Calculated properties

When the (0001) surface of ilmenite-type TiSnO3 (space group R-3) is calculated with r2SCAN+rVV10, the semi-local DFT ionization potential (IP) is 4.65 eV and the electron affinity (semilocal DFT) is 3.39 eV. When a (100)-oriented surface of monoclinic PbP$_2$O$_7$ (space group P2$_1$, #4) is calculated with r2SCAN+rVV10, the semi-local DFT ionization potential (IP) is 9.00 eV and the electron affinity (semilocal DFT) is 6.33 eV. We ran r2SCAN+rVV10 on a (01$\bar{1}$2)-oriented surface of rhombohedral UWO$_6$ (space group R$\bar{3}$, #148) and found that its semi-local DFT ionization potential (IP) is 8.95 eV and its electron affinity (semilocal DFT) is 6.93 eV. When a (001)-oriented surface of triclinic TaS$_2$Br$_2$ (space group P$\bar{1}$, #2) is calculated with r2SCAN+rVV10, the semi-local DFT ionization potential (IP) is 5.48 eV and the electron affinity (semilocal DFT) is 3.80 eV. We ran r2SCAN+rVV10 on the (010) surface of stibioclaudetite (SbAsO3) (space group P21/c) and found that its semi-local DFT ionization potential (IP) is 5.97 eV and its electron affinity (semilocal DFT) is 2.29 eV. When a (010)-oriented surface of orthorhombic TlPb$_2$O$_2$Br (space group Cmcm, #63) is calculated with r2SCAN+rVV10, the semi-local DFT ionization potential (IP) is 4.73 eV and the electron affinity (semilocal DFT) is 2.38 eV. When a (100)-oriented surface of orthorhombic K$_2$AgP (space group Cmcm, #63) is calculated with r2SCAN+rVV10, the semi-local DFT ionization potential (IP) is 2.06 eV and the electron affinity (semilocal DFT) is 0.62 eV. We ran r2SCAN+rVV10 on a (0001)-oriented surface of rhombohedral dipotassium magnesium dicarbonate (space group R$\bar{3}$m, #166) and found that its semi-local DFT ionization potential (IP) is 3.60 eV and its electron affinity (semilocal DFT) is -1.35 eV. When a (100)-oriented surface of orthorhombic Rb$_2$LiBi (space group Cmcm, #63) is calculated with r2SCAN+rVV10, the semi-local DFT ionization potential (IP) is 2.43 eV and the electron affinity (semilocal DFT) is 1.66 eV. When a (110)-oriented surface of monoclinic Ga$_2$I$_3$ (space group P2$_1$/c, #14) (against: Si) is calculated with r2SCAN+rVV10, the semi-local DFT ionization potential (IP) is 5.95 eV and the electron affinity (semilocal DFT) is 3.43 eV. When a (0001)-oriented surface of rhombohedral K$_2$Ca(CO$_3$)$_2$ (space group R$\bar{3}$m, #166) is calculated with r2SCAN+rVV10, the semi-local DFT ionization potential (IP) is 4.20 eV and the electron affinity (semilocal DFT) is -0.90 eV. When a (001)-oriented surface of tetragonal Ra$_2$Ca$_2$Bi$_2$O (space group I4/mmm, #139) is calculated with r2SCAN+rVV10, the semi-local DFT ionization potential (IP) is 2.65 eV and the electron affinity (semilocal DFT) is 1.94 eV. When a (001)-oriented surface of tetragonal K$_2$HgCl$_2$F$_2$ (space group I4/mmm, #139) is calculated with r2SCAN+rVV10, the semi-local DFT ionization potential (IP) is 6.57 eV and the electron affinity (semilocal DFT) is 3.94 eV. When a (110)-oriented surface of tetragonal lead titanium oxide is calculated with r2SCAN+rVV10, the semi-local DFT ionization potential (IP) is 5.88 eV and the electron affinity (semilocal DFT) is 3.81 eV. As measured, PbTiO3 (P4mm) has an ionisation energy of 6.9 eV (valence band maximum relative to vacuum). We ran r2SCAN+rVV10 on a (112)-oriented surface of tetragonal TlMgGaS$_4$ (space group I$\bar{4}$, #82) and found that its semi-local DFT ionization potential (IP) is 7.20 eV and its electron affinity (semilocal DFT) is 5.18 eV. We ran r2SCAN+rVV10 on a (0001)-oriented surface of rhombohedral SnGeO$_3$ (space group R$\bar{3}$, #148) and found that its semi-local DFT ionization potential (IP) is 4.79 eV and its electron affinity (semilocal DFT) is 2.74 eV.